Calculated properties

When a substrate-free ZrO2 film 6 cation layers thick, cut parallel to the (100) plane of the monoclinic P21/c crystal (HF coverage of 2 per 28 Å² on each side) is calculated with r²SCAN+rVV10 (remark: the same calculation in HSE06 missed its lab check; sensitive to the arrangement of H; the k-mesh can miss a band edge), the ionisation energy from the bulk band edge (mean of both faces) is 7.93 eV.

We ran one-shot HSE06 on r²SCAN+rVV10 orbitals and geometries on a vacuum-separated HfO2 (011) slab containing 8 cation planes and constructed from the non-centrosymmetric orthorhombic structure (space group Pca2_1) (polar axis along c, N substituted for O on the positive face and F for O on the negative face, 1 of each per 37 Å² cell) (remark: not checked against measurements; the k-mesh can miss a band edge) and found that its ionization energy at the positive polar face is 6.61 eV, its ionization energy of the negative polar surface is 6.79 eV, its electron affinity of the positive polar surface is 1.42 eV, its electron affinity χ of the negatively poled surface is 1.60 eV and its computed energy band gap (counting any surface states) is 5.19 eV.

We ran one-shot HSE06 on r²SCAN+rVV10 orbitals and geometries on a free-standing (111) film of 5 cation layers cut from monoclinic (P21/c) Hf0.5Zr0.5O2 (Hf and Zr in alternate planes, with 1 × (O replaced by 2 F) on each face per 49 Å² cell) (remark: not checked against measurements; the k-mesh can miss a band edge) and found that its ionisation energy I measured to the upper of the slab's two vacuum levels is 8.62 eV, its IE (lower-E_vac face) is 8.60 eV, its χ (face with higher E_vac) is 3.12 eV, its lower-vacuum-level-side electron affinity is 3.09 eV and its computed energy band gap (counting any surface states) is 5.50 eV.

We ran HSE06 on r²SCAN+rVV10 geometries on a free-standing (100) film of 3 cation layers cut from rutile (P42/mnm) TiO2 (bare) (remark: this method missed its lab check; the k-mesh can miss a band edge) and found that its ionisation energy from the bulk band edge (mean of both faces) is 8.53 eV.

We ran one-shot HSE06 on r²SCAN+rVV10 orbitals and geometries on a free-standing α-Al2O3(11-20) slab (corundum, R-3c) with 6 cation layers (Miller indices referred to a 4.8 × 4.8 × 13.0 Å cell, 1 NH3 adsorbed per 36 Å² surface cell on each side) (remark: this method missed its lab check; sensitive to the arrangement of H; the k-mesh can miss a band edge) and found that its ionisation energy from the bulk band edge (mean of both faces) is 7.51 eV.

When a substrate-free ZrO2 film 6 cation layers thick, cut parallel to the (-111) plane of the monoclinic P21/c crystal (bare, doped with 1 Al for Zr and 1 interstitial H per 44 Å² cell, dopants in the second cation layer) is calculated with r²SCAN+rVV10 (remark: not checked against measurements; the k-mesh can miss a band edge), the ionisation energy at the face closer to the dopants is 6.88 eV, the ionisation energy of the far face is 6.72 eV, the electron affinity (EA) at the face closest to the dopants is 3.08 eV, the E_EA at the face opposite the dopant side is 2.92 eV and the computed energy band gap (counting any surface states) is 3.80 eV.